Calculated properties

Formula; Space group; System; Functional; Remark; Result
tetragonal RuAl2 intermetallic; I4/mmm; (110) face, t_film = 4.5 Å; GGA-PBEsol; -; work function 4.58 eV
SiGe; Pmma; -; GGA-PBE; -; volume 22.1 Å³ per atom
monoclinic MoAlB (molybdenum aluminum boride); C2/c; zinc-for-aluminum substitution (Zn_Al), on 1 of 10 sublattice sites; GGA-PBEsol; -; density of states within about 0.4 eV of the Fermi level 0.224 states/eV per atom
Mg2SSe; R-3m; neutral Mg interstitial, 28-atom cell, from the pure elements; PW91; doubtful: it includes the strain energy of another functional's geometry; defect formation energy 4.04 eV